First-principles data

compound, symmetry, case, functional, remark, result
reaction Al(CH3CH(CH2)CH3)2F* → Al(CH3CH(CH2)CH3)F* + CH3CH(CH2)CH3* on Al-terminated D023-ZrAl3(110), -, -, rev-vdW-DF2, this method missed its lab check, "E_TS − E_IS, with the adsorbed reactant as initial state 0.02 eV; saddle-point energy with respect to the gaseous reactant -1.76 eV"
the reaction Si2H6* → SiH3SiH2* + H* on Si-terminated PtSi(011) (axes b < a < c) precovered with 17.7 Pt per nm², -, 1.58 nm² cell, harmonic transition-state theory on RPBE//rev-vdW-DF2, "a pose with a barely broken bond is lower; an adsorbed state may be short-lived; no saddle, as the path falls straight to the products; may be too fast, as any rise to the separated fragments isn't counted; a reactant or product has no intact minimum", log10 of the reverse reaction rate per site in s⁻¹ at unit coverages and 300 °C -0.7
β-Si3N4(0001) with NH2 and NH coverages of 6.0 and 6.0 nm⁻², -, "band of the symmetric N-C stretch of CH3 bonded to N (2 modes per cell) at the reacting site after the step N-H* + HfCp(NMe2)3 → N-Hf(C5H5)(NMe2)2* + HNMe2, 1.5 nm² cell", PBEsol, "not checked against measurements; the product may have lower forms; rough, from few k-points", IR intensity per cell summed over both in-plane directions 310 km/mol
isolated germanium adatom supported on monolayer hexagonal BN, -, -, transition-state theory on HSE06//r2SCAN+rVV10 with r2SCAN+rVV10's prefactor, the same calculation in r2SCAN+rVV10 missed its lab check on barriers, k_hop per path along the easiest direction (T = 25 °C) 9e+07 s⁻¹; k_hop per path along the easiest direction (T = 100 °C) 8.2e+08 s⁻¹; k_hop per path along the easiest direction (T = 250 °C) 1e+10 s⁻¹; k_hop per path along the easiest direction (T = 400 °C) 4.2e+10 s⁻¹
the gas-phase ligand exchange TiH3Cl + BH3 → TiH4 + BH2Cl, -, -, collision-limit rate theory on PBE0-D3(BJ)//ωB97X-D3(BJ), "not checked against measurements; no saddle was found, and the real rate may be far lower; the pair may be trapped as a complex", base-10 logarithm of an upper limit to the limiting high-pressure rate constant k_∞ in cm³ molecule⁻¹ s⁻¹ at 100 °C -25.3; base-10 logarithm of an upper limit to the limiting high-pressure rate constant k_∞ in cm³ molecule⁻¹ s⁻¹ at 200 °C -21.9; base-10 logarithm of an upper limit to the limiting high-pressure rate constant k_∞ in cm³ molecule⁻¹ s⁻¹ at 300 °C -19.7; base-10 logarithm of an upper limit to the limiting high-pressure rate constant k_∞ in cm³ molecule⁻¹ s⁻¹ at 400 °C -18.1
amorphous Ga-Zn-O with Ga:Zn = 1:5, -, "O atom (bonded to 1 Ga and 3 Zn at 1.84 to 2.32 Å), defect-free, quenched sample 3", r2SCAN with semicore states, such values missed their lab check; a learned potential made the glass, C_Q(¹⁷O) 4.27 MHz
wurtzite AlN, P63mc, "Ge on Al's site next to a vacancy of N, net spin 1 μB at charge -1 and 0 μB at charge -2, in a metastable form at charge -1", r2SCAN, one charge is never the lowest (negative U); such energies were too low in their lab check, "vertical emission energy for recombination of a conduction band electron with the defect in charge state -1 0.30 eV; vertical excitation energy from the defect level to the CBM, initial charge state -2 2.19 eV; E_em^vert (h⁺ capture, initial q = -2) 2.71 eV; E_abs for hole photoemission to the valence band from q = -1 (vertical) 4.61 eV"
zinc-blende ZnS, No. 216, "N_S defect, charge -1", r2SCAN, -, Zn Bader charge averaged over 4 atoms located 2.0 Å from the center of the defect 0.99 e; S Bader charge averaged over 11 atoms located 3.7 Å from the center of the defect -0.95 e
amorphous In-Zn-O with In:Zn = 2:1, -, "In atom (bonded to 6 O at 2.07 to 2.37 Å), defect-free, quenched sample 6", LAK on r2SCAN geometries, "such values missed their lab check, which had only other elements; a learned potential made the glass", quadrupole coupling constant C_Q of ¹¹⁵In -259 MHz
one additional Cl atom incorporated in an amorphous W2C matrix, -, "in one cell, at the most stable site, with nearby atoms W 2.36, W 2.36, W 2.44, W 2.50, C 2.63, W 2.88 Å away", r2SCAN, "a most stable site has a host atom moved to another place, and a lower one may have been missed; a learned potential made the glass", AIM charge of Cl -0.74 e; approximate volume change per added Cl atom 15.1 Å^3; largest displacement of any host atom (here C) 2.50 Å
bare hexagonal La2O3(0001), -, "O atom (in OH; bonded to H, and to 3 La of the surface; donating an H bond to O) of reacted H2O2 (split into 2 × OH (on La)), coverage 0.83 per nm²", r2SCAN ΔSCF on r2SCAN+rVV10 geometries, "its lab check passed, but had no case like this; the substrate's O line converged slowly; other products may be lower", ΔBE_initial(O 1s) vs. substrate peak 0.92 eV
diamond cubic Si, No. 227, "F_i–S_Si complex, net spin 0 μB at charge +1 and 1 μB at charge 0", r2SCAN, "it has rearranged away from the named sites; depends on the cell's size; such barriers missed their lab check, and real ones can be far lower", "classical e⁻ capture barrier (CCD curve crossing, q_initial = +1) 0.02 eV; Marcus-theory energy barrier to electron capture, initial charge +1 0.02 eV"
bulk ZnO (P63mc) in which vanadium occupies 2.78% of the zinc positions (impurity density 1.2×10²¹ cm⁻³), -, "periodic array of neutral dopants, at the undoped r2SCAN lattice, no spin-orbit coupling", r2SCAN, not checked against measurements, "relative band velocity at E_F (doped/undoped, with the dopant-array band-folding correction) 0.98; unfolded spectral weight at the Fermi level 96 %; projection of the band onto V atoms at the Fermi surface 2.5 %; pre-doping band weight on the replaced atom at E_F 1.2 %"
ordered Hf0.5Zr0.5O2, No. 7, "W_Hf–Sr_Hf complex, polar orthorhombic phase, Hf and Zr in alternate (001) planes, charge -2, spin 1, about C1 symmetry, nucleus: Sr with 8 O at 2.26 to 3.02 Å, part of the defect, 3.71 Å from the atom with the most spin", DD-PBE0 on HSE06 geometries, the isotropic part lacks core polarization, a_iso(⁸⁷Sr) -0.23 MHz; b(⁸⁷Sr) (hyperfine convention A∥ = a + 2b) -0.14 MHz
gas-phase reaction e + Cr(C2H4)(CO)4 → CO⁺ + Cr(C2H4)(CO)3 + 2e, -, -, r2SCAN-D4//ωB97X-D3(BJ), not checked against measurements, 0 K thermochemical threshold energy 15.72 eV
Rh-Al compound RhAl, No. 221, "freestanding 5.05 nm (110) film, 24 atomic layers, 300 K, current along [1-10]", r2SCAN, not checked against measurements, G_ball/W (ΔE_F = -0.2 eV) 22.2 G₀/nm; G_ball/W (ΔE_F = -0.1 eV) 22.9 G₀/nm; G_ball/W (ΔE_F = +0.1 eV) 25.9 G₀/nm; G_ball/W (ΔE_F = +0.2 eV) 29.8 G₀/nm